| compound | symmetry | case | theory | remark | result |
|---|---|---|---|---|---|
| MoGe5N8 | No. 51 | closely spaced impurity pair | r²SCAN | doubtful: the moment doesn't fit the electron count, so bands are partly filled on this k-mesh | total spin moment per cell 1.333 μB; maximum atom-resolved spin moment 0.432 μB |
| BaRhF6 | No. 166 | substitutional Cl impurity at the F site (Cl_F), 1/18 substitution | MVS | - | total spin moment per cell 2.997 μB; maximum atom-resolved spin moment 0.704 μB |
| Mg15Co | No. 187 | substitutional Li impurity at the Mg site (Li_Mg) (site 5 of 5), 1/45 substitution | AM05 | doubtful | total spin moment per cell 3.163 μB |
| ordered In0.125Ga0.25Al0.625N | No. 115 | neutral N vacancy defect (v_N) (next to 2 Al, 1 Ga and 1 In), supercell of 32 atoms | r²SCAN | - | total spin moment per cell 1 μB; maximum atom-resolved spin moment 0.055 μB |
| Ba3Fe3Si2TaO14 | P321 | neutral Ba vacancy, 46-atom cell | r²SCAN+rVV10 | not the ground state | total spin moment per cell 28 μB; maximum atom-resolved spin moment 3.852 μB |
| HfNb3O6 | R-3 | Y substituting for Hf, 1 in 4 | r²SCAN | doubtful: the moment doesn't fit the electron count, so bands are partly filled on this k-mesh | total spin moment per cell 0.778 μB; maximum atom-resolved spin moment 0.078 μB |
| SrCaSb | No. 139 | substitutional Si impurity at the Sb site (Si_Sb), 1/10 substitution | r²SCAN | - | total spin moment per cell 1 μB; maximum atom-resolved spin moment 0.027 μB |
| wolframite-type NiMoO4 | No. 13 | substitutional Cu impurity at the Mo site (Cu_Mo), 1/4 substitution | PBEsol | not the ground state; doubtful: the cell isn't fully relaxed | total spin moment per cell 2.96 μB; maximum atom-resolved spin moment 0.865 μB |
| pyrochlore Sc2Mn2O7 | - | substitutional Cd impurity at the Sc site (Cd_Sc), 1/8 substitution | TM | - | total spin moment per cell 23 μB; maximum atom-resolved spin moment 2.777 μB |
| LiNbO3-type ZnGeO3 | - | substitutional Rh impurity at the Ge site (Rh_Ge), Rh doping level: 25% | LDA | - | total spin moment per cell 1 μB; maximum atom-resolved spin moment 0.525 μB |
| Li4OsH6 | R-3c | Rh substituting for Os, 1 in 4 | r²SCAN | doubtful | total spin moment per cell 0.407 μB; maximum atom-resolved spin moment 0.122 μB |
| SbVO4 | No. 109 | neutral Sb vacancy defect (Va_Sb), supercell of 24 atoms | PBEsol+U | - | total spin moment per cell 3 μB; maximum atom-resolved spin moment 1.097 μB |
| scheelite-type CaMoO4 | I41/a | Lu substituting for Ca, 1 in 8 | SCAN+rVV10 | - | total spin moment per cell 1.002 μB; maximum atom-resolved spin moment 0.347 μB |
| Ba2MnWO6 | No. 139 | substitutional Mo impurity at the W site (Mo_W), 1/4 substitution | HISS | not the ground state | total spin moment per cell 20 μB; maximum atom-resolved spin moment 4.348 μB |
| thortveitite-type In2Si2O7 | - | substitutional C impurity at the O site (C_O) (site 3 of 3), 1/28 substitution | r²SCAN+D3(BJ)-ATM | doubtful: the cell isn't fully relaxed | total spin moment per cell 2 μB; maximum atom-resolved spin moment 0.957 μB |
| Cu2NiZnTe4 | No. 121 | substitutional Cr impurity at the Cu site (Cr_Cu), 1/8 substitution | HSE06 | doubtful: the cells may be in different spin or electronic states, so their differences needn't come from the stated change | total spin moment per cell 8.71 μB |
| CaScCuSe3 | No. 63 | substitutional Ni impurity at the Cu site (Ni_Cu), 1/6 substitution | r²SCAN+rVV10 | - | total spin moment per cell 1 μB; maximum atom-resolved spin moment 0.801 μB |
| B1 CeSb | - | substitutional Pb impurity at the Sb site (Pb_Sb), 1/16 substitution | PBEsol | doubtful | total spin moment per cell 11.81 μB |
| MgAgP | No. 216 | neutral P on the Mg site (P_Mg), supercell of 24 atoms | r²SCAN0 | doubtful | total spin moment per cell 0.000 μB; maximum atom-resolved spin moment 0.000 μB |
| AgNO3 | No. 167 | neutral N vacancy defect (v_N), supercell of 30 atoms | r²SCAN | - | total spin moment per cell 1 μB; maximum atom-resolved spin moment 0.282 μB |
| NbNiSi2 | No. 129 | neutral Si vacancy defect (v_Si) (8-fold site), supercell of 32 atoms | HSE06 | doubtful | total spin moment per cell 5.572 μB |
| BaMn2PAs | I4mm | Te substituting for As, 1 in 5 | HSEsol | - | total spin moment per cell 48.28 μB; maximum atom-resolved spin moment 4.373 μB |
| Ba3CaRu2O9 | No. 164 | - | r²SCAN | - | total spin moment per cell 12 μB |
| ordered TiMoS3.5Te0.5 | No. 156 | substitutional Bi impurity at the Ti site (Bi_Ti) (3-fold site), 1/8 substitution | rVV10 | doubtful | total spin moment per cell 1.327 μB |